First-principles data

Compound  Symmetry  measured  Theory  Result
Rh3Pt2Ni  C2/m  -  GGA-PBEsol  atomic volume 13.6 Å3/atom
SrSnO3  Imma  SrSnO3 (perovskite, Pnma): density = 6.434 g/cm³ (from unit-cell volume)  HSE  lattice parameter a 5.718 Å; unit-cell parameter b 8.050 Å; lattice parameter c 5.756 Å; volumetric mass density 6.375 g/cm^3; average nearest-neighbor distance 2.144 Å; shortest center-to-vertex distance in the O coordination polyhedron 2.054 Å